First-principles data

## NbWMo3 intermetallic [I4mm, tetragonal], (100) slab, thickness t = 9.5 Å
DFT (PBEsol) results
surface energy per unit area: 3.72 J m-2

## MgLa2Pt2Al3 [Cm], (010) surface, 8.7 Å film
DFT (PBEsol) results
surface energy per unit area: 1.31 J m-2

## yttrium platinum silicide (YPt2Si) [Pnma, orthorhombic], (100) slab, thickness t = 7.3 Å
DFT-LDA results
remark: doubtful: it includes the strain energy of another functional's geometry
surface energy per unit area: 2.10 J m-2

## titanium vanadium germanide (Ti2VGe2) [P4/mbm, tetragonal], (101) slab, thickness t = 7.7 Å
r2SCAN meta-GGA results
surface energy per unit area: 2.19 J m-2